Simulation summary

Re (P63/mmc, hexagonal), O at a vacancy trap site, O next to 3 Re | r2SCAN meta-GGA (remark: rough, from a coarse k-mesh) | relaxation volume: -0.4 Å³
hydrogen-terminated InN(0001) surface, reaction GaCl(g) + H* → GaHCl* (insertion in a surface bond) at a surface In atom, H on three top atoms in four, 1.30 nm² cell | transition-state theory on RPBE//r2SCAN+rVV10 (remark: not checked against measurements) | log10 r (r in s⁻¹ per free site), from the gas phase at 1 Torr and 550 °C: -0.1 | log10 r (r in s⁻¹ per free site), from the gas phase at 1 Torr and 700 °C: 0.2 | log10[k(400 °C)/s⁻¹], starting from the adsorbed state: 3.9 | log10[k(550 °C)/s⁻¹], starting from the adsorbed state: 5.5 | log10[k(700 °C)/s⁻¹], starting from the adsorbed state: 6.6
a-InGaZnO (In:Ga:Zn = 2:1:3), Zn atom (neighbours O at 1.99, 2.01 and 2.07 Å; H at 1.66 Å; nearest metal Zn at 2.88 Å; 1.66 Å from the defect) at interstitial H (charge -1; as H on metal; nearest metals Zn at 1.7 Å, Zn at 1.7 Å, Zn at 2.6 Å, Zn at 2.7 Å and Zn at 3.0 Å) | r2SCAN meta-GGA (remark: not checked against measurements; a learned potential made the glass; usually not the lowest form at this charge; includes a lasting rearrangement of the glass; without the cell's charged background, about 0.2 eV higher per unit of positive charge; with the core hole its sign may differ) | initial-state ΔBE(Zn 1s) vs. the Zn mean in the defect-free film: 0.51 eV | Zn 1s binding energy shift without final-state effects, relative to the same atom in the absence of the defect: 0.65 eV
gas-phase ligand-exchange reaction Ti(CH3)Cl3 + AlH(CH3)2 → TiHCl3 + Al(CH3)3 | ωB97M-V//ωB97X-D3(BJ) (remark: not checked against measurements) | relative enthalpy ΔH of the singlet TS in step 1 of 2 at 298 K (separated reactants as zero): -5.7 kJ mol⁻¹
gaseous CoH(PF3)4, 10 Pa in 100 Pa of N2 | unimolecular rate theory on ωB97M(2)//PBE0-D3(BJ) (remark: the same calculation in ωB97M-V missed its lab check on main-group rates) | upper bound on the total one-step unimolecular decomposition rate constant, as log10(k/s⁻¹), at 300 °C: -1.4 | upper bound on the total one-step unimolecular decomposition rate constant, as log10(k/s⁻¹), at 400 °C: 1.8
bare Ru(0001) surface, band of the twist of NH2 bonded to two Ru (one mode per cell) at the reacting site before the step NH2* → NH* + H* (earlier: NH2 is adsorbed alone), 1.0 nm² cell | r2SCAN+rVV10 (remark: such values missed their lab check in r2SCAN+rVV10) | harmonic vibrational wavenumber ν̃: 617 1/cm | harmonic vibrational frequency upon H-to-D isotopic substitution: 439 1/cm
antipolar orthorhombic (Pbca) ZrO2 with Y on 12.5% of the cation sites and compensating vacancies on 3.12% of the O sites, clamped to the polar phase's (001) plane at -2% biaxial strain, in its own lowest orientation, one quasi-random Zr28Y4O62 cell | r2SCAN+rVV10 | crystal volume per cation-sublattice site: 34.28 Å³ | σ_∥ (mean in-plane stress, tensile positive): -1.5 GPa
unsupported (110) thin film of I41/amd anatase TiO2 with a thickness of 12 metal-atom layers, with 3 H2O taken up on each face per 25 Å² cell | r2SCAN+rVV10 (remark: not checked against measurements; some molecules are loosely bound and turn easily; sensitive to the arrangement of H) | distance between cation planes 7 and 8, counting from the side with the higher vacuum potential: 1.323 angstrom | distance between cation planes 8 and 9, counting from the side with the higher vacuum potential: 1.350 angstrom | distance between cation planes 9 and 10, counting from the side with the higher vacuum potential: 1.312 angstrom | distance between cation planes 10 and 11, counting from the side with the higher vacuum potential: 1.374 angstrom | distance between cation planes 11 and 12, counting from the side with the higher vacuum potential: 1.276 angstrom
reaction HCl* → Cl* + H* on Si-terminated IrSi(011) (axes b < a < c) precovered with 5.1 OH per nm², 1.57 nm² cell | rev-vdW-DF2 (remark: this method missed its lab check on clean surfaces' barriers) | E_a from the adsorbed reactant: 0.14 eV | E_a,rev (from separately adsorbed products): 0.84 eV | transition-state energy relative to that on the clean surface, both referenced to the gas phase: -0.04 eV
protonolysis channel of the gas-phase ScCl3 + CH3C(O)OH reaction leading to Sc(CH3C(O)O)Cl2 + HCl | ωB97X-D3(BJ) | new Sc–O bond length in the first product: 2.07 angstrom | first-product Mayer bond order for the newly created Sc–O bond: 1.13 | net atomic charge of Sc in the first product by Hirshfeld partitioning: 0.65 e | length of the newly formed H–Cl bond in the second product: 1.28 angstrom | Mayer's bond order for the new hydrogen-chlorine bond in the second-listed product: 0.99
reactant complex (RC) of the protolysis AlH(CH3)F(g) + HF(g) → AlHF2(g) + CH4(g), singlet | PW6B95-D3(BJ)//ωB97X-D3(BJ) (remark: not checked against measurements) | relative enthalpy ΔH at 298 K (isolated reactants taken as zero): -48.0 kJ mol⁻¹
a shorted capacitor of polar (Pca21) Hf0.5Zr0.5O2 (001) between Mo(110) electrodes, 8 cation planes thick, ordered alloy, bcc Mo strained to fit the film, abrupt single-domain model, polarization counted from cubic fluorite, with 1/6 O removed for each outermost cation at its top interface, at the top electrode | PBEsol with a finer k-mesh on r2SCAN+rVV10 geometries (remark: the same calculation in r2SCAN+rVV10 missed its lab check; includes any change in the interface's bonding) | n-type Schottky barrier for P away from the electrode relative to P toward it: -0.02 eV
cubic BN, Si(B)–Mg(B), charge +1, spin 1/2, about Cs symmetry, nucleus: N with 4 B at 1.56 to 1.57 Å, 2.31 Å from the atom with the most spin, mean of 2 alike | DD-PBE0 on HSE06 geometries | ¹⁴N Fermi contact hyperfine constant: 5.56 MHz | dipolar hyperfine coupling T of ¹⁴N (A∥ = A_iso + 2T): 4.91 MHz | e²Qq/h (¹⁴N): 0.61 MHz | integrated spin magnetization in the atom's Voronoi volume: 0.076 electrons
amorphous oxide of In and Zn in the atomic ratio 1:5, Zn atom (bonded to 4 O at 1.92 to 2.00 Å) (the higher in coupling of 2 such), defect-free, quenched sample 5 | r2SCAN with semicore states (remark: such values missed their lab check; a learned potential made the glass) | C_Q(⁶⁷Zn): 12.9 MHz
aqueous conversion of [La(C6H6O7)(H2O)7]⁺ (capped square antiprismatic, singlet, ligand bound by 2 carboxyl O, protonated at alcohol O and carboxyl O) to [La(C6H6O7)(H2O)5]⁺ (dodecahedral, singlet, ligand bound by 1 alcohol OH and 2 carboxyl O, protonated at carboxyl O and coordinated alcohol O), balanced by liquid water; ligand, in any protonation state: citrate | r2SCAN-D4/SMD//B3LYP-D4 with no outer waters (remark: not checked against measurements) | change in standard Gibbs free energy at 25 °C: -10.7 kJ mol⁻¹
gaseous Pt(CH3S)(MeCp)(CH3)2 | ωB97X-D3(BJ) | dipole moment: 3.30 D
surface reaction Ta(CH3)Cl2(a) → Ta(CH3)Cl(a) + Cl(a) on the N termination of ε-TaN(10-11) | harmonic transition-state theory on r2SCAN+rVV10//rev-vdW-DF2 (remark: the same calculation in rev-vdW-DF2 missed its lab check on barriers) | lg(k_fwd/s⁻¹) at 200 °C: 9.1 | lg(k_fwd/s⁻¹) at 300 °C: 9.6 | lg(k_fwd/s⁻¹) at 400 °C: 10.0 | log10(k_rev/s⁻¹) at 300 °C, per site at unit coverages: 5.5
the second intermediate in the aqueous cleavage of the Si-Sb bond of SiF3-SbH2 (a cluster model of antimony-doped silicon) by HF2⁻, 3 further explicit waters, etchant at 1 mol/L, associative path; at this point: adduct | B3LYP-D4/C-PCM | silicon–antimony separation along the bond to the leaving group: 2.727 angstrom
Al2SiO5/GaN(0001), N atom (bonded to 1 Ge at 1.92 Å and 3 Ga at 1.96 to 2.02 Å; bonded to the added Ge; 1.5 Å into the GaN from the interface at the Ga face (0001) of GaN) at a Ga dangling bond (backed by three N) with Ge in place of the Ga (charge +1; spin moment 1 μB; 0.9 Å into the GaN from the interface at the Ga face (0001) of GaN) in a stack | PBEsol ΔSCF on HSE06 geometries (remark: atoms' shifts narrowly missed their lab check; one small model of the interface; the mean of any spin-split line) | defect-induced shift in the N 1s binding energy of the same atom: 0.92 eV
gas-phase formation of SiHCl2NHC(CH3)3 and HCl from SiHCl3 and (CH3)3CNH2 by protonolysis | transition-state theory with Eckart tunneling on PW6B95-D3(BJ)//ωB97X-D3(BJ) (remark: the same calculation in ωB97M-V missed its lab check on rates) | log10(k_∞/cm³ molecule⁻¹ s⁻¹) at 100 °C: -20.0 | log10(k_∞/cm³ molecule⁻¹ s⁻¹) at 200 °C: -19.1 | log10(k_∞/cm³ molecule⁻¹ s⁻¹) at 300 °C: -18.5 | log10(k_∞/cm³ molecule⁻¹ s⁻¹) at 400 °C: -18.0
MoN (Pnma, orthorhombic), Cl diffusing interstitially, at rest Cl takes a site of N and pushes that atom out, in the fastest direction, along [010], under 1 bar of Cl2, as if the solution stayed dilute and no compound formed | r2SCAN+rVV10 + harmonic transition-state theory on rescaled r2SCAN geometries and vibrations (remark: not checked against measurements; the defect's cell may have distorted, which slightly raises its energy; the small cell strains the interstitial, raising its energy; the small cell strains the saddle, raising its energy; an unconverged hop may be higher; a lower path may have been missed) | log10 permeability in atoms/(m·s) at 100 °C: -128.1 | log10 permeability in atoms/(m·s) at 400 °C: -63.4 | log10 permeability in atoms/(m·s) at 800 °C: -33.3
m-HfO2, Sc(Hf)–Nb(Hf), charge +1, spin 1/2, about C1 symmetry, nucleus: Sc with 7 O at 2.12 to 2.28 Å, part of the defect, 2.19 Å from the atom with the most spin | HSE06 hybrid DFT (remark: not checked against measurements) | e²qQ/h of ⁴⁵Sc: 13.9 MHz | asymmetry of the EFG tensor: 0.19
beta-Si3N4, Ti(Si)–C(Si), charge -1, spin 1/2, about Cs symmetry, nucleus: Ti with 5 N at 1.93 to 2.42 Å, part of the defect and with the most spin | HSE06 hybrid DFT (remark: transition-metal guests' couplings missed their lab check; much of the isotropic part may be the PAW potential's error; the orbital term is left out, and may be large) | principal titanium-47 hyperfine parameter closest to zero: 9.49 MHz | ⁴⁷Ti principal hyperfine coupling constant (intermediate in magnitude): 43.1 MHz | ⁴⁷Ti principal hyperfine coupling constant (largest in magnitude): 62.2 MHz | core spin-polarisation contribution to the ⁴⁷Ti Fermi contact term: 54.9 MHz
gas-phase AlH(CH3)2 + SiF4 ligand-exchange product complex before dissociation into AlH(CH3)F and SiF3CH3, singlet | ωB97M-V//ωB97X-D3(BJ) (remark: not checked against measurements) | relative enthalpy ΔH at 298 K (isolated reactants taken as zero): -114.3 kJ mol⁻¹
gaseous ZnI, name: zinc monoiodide | binary-encounter-Bethe (BEB) theory on G0W0 levels//ωB97X-D3(BJ) (remark: this method missed its lab check) | σ_max (total electron-impact ionization): 9.26 Å²
the reaction AlH(N(CH3)3)* → AlH* + N(CH3)3* on Al/Cu-terminated θ-CuAl2(101) | rev-vdW-DF2 (remark: this method puts whole depositions too far uphill) | reaction energy for separately adsorbed reactants and products: 0.22 eV
CH3C(CH2)CH3 adsorbed on the Si-terminated Mo3Si(110) surface precovered with 14.8 Si atoms/nm², 1.35 nm² cell | optB88-vdW//rev-vdW-DF2 (remark: the same calculation in rev-vdW-DF2 missed its lab check on clean surfaces; the surface itself rearranges; the layer rearranges into a higher form than its reference, and a lower one may exist; an adsorbed state may be short-lived; the layer has a lower arrangement that the search missed) | adsorption energy (negative values indicate binding): -1.85 eV
germanium (100)-(2×1) surface passivated with one SH and one H per dimer, SH groups in a line on one side of the dimer row, reaction S-H* + SiH3(NiPr2) → S-SiH3* + HNiPr2 (first ligand exchange), 1.28 nm² cell | HSE06-D3(BJ)//r2SCAN+rVV10 (remark: not checked against measurements) | adsorption energy before reaction (negative if bound): -0.66 eV | net reaction energy including product desorption, from separated reactants to separated products: -0.64 eV | product-complex energy relative to the separated reactants (products adsorbed, not yet desorbed): -1.14 eV | energy needed to release the adsorbed product into the gas phase: 0.50 eV
an O vacancy near the interface of amorphous HfO2 on monolayer WS2, 3.0 Å into the amorphous HfO2 from interface 2, at a site bonded to 4 Hf | r2SCAN+rVV10 (remark: one site in one model; a nearby site is lower; a lower state of another sort isn't counted; a lower structure may be missing; the same calculation in HSE06 missed its lab check) | effective correlation energy U_eff at charge state +1: 0.25 eV
ordered Ga0.75Al0.25P (P-43m, cubic), Co(i) defect, an ordered alloy, in the growth that favours it most, with chemical potentials relative to the elements of -0.33 eV for Co | r2SCAN with HSE06 band edges (remark: a lower state may be missing; not checked against measurements) | formation energy at the VBM for charge state +2: 1.21 eV | formation energy at the VBM for charge state +1: 1.09 eV | formation energy at the VBM for charge state 0: 2.61 eV | formation energy at the VBM for charge state -1: 4.45 eV | defect formation energy with E_F halfway between the VBM and CBM: 2.24 eV
subsurface interstitial S under the Si-terminated C49-TiSi2(021) surface, axes a < c < b, 1.2 S atoms/nm², most stable site up to 2.37 Å deep | rev-vdW-DF2 (remark: the real surface would probably be partly covered by its own adatoms; a host atom moved far off its site; metastable, as a structure with a displaced host atom lies over 1 eV lower) | smallest of the three sulfur vibration frequencies in the rigid-lattice approximation: 170 1/cm | vibrational wavenumber of S in the frozen host (intermediate mode of three): 288 1/cm | highest of the three vibrational frequencies of S (host atoms fixed): 407 1/cm
4H-SiC, C(i)–Ti(Si), 4H polytype, charge -1, Cs symmetry, local vibrational mode: the 2nd highest of 3, an asymmetric Si-C-Ti stretch | HSE06 at r2SCAN's lattice (remark: may lie within the host's longitudinal optical band) | ω_harm: 1006 1/cm